compound, space group, case, functional, density of states within about 0.4 eV of the Fermi level [states/eV per atom]
orthorhombic V3TaTi4Si8, No. 25, "neutral vanadium antisite on the titanium site (site 4 of 4), supercell of 32 atoms", r²SCAN, 0.582
monoclinic TaZr2HfSe8, No. 12, -, rev-vdW-DF2, 0.312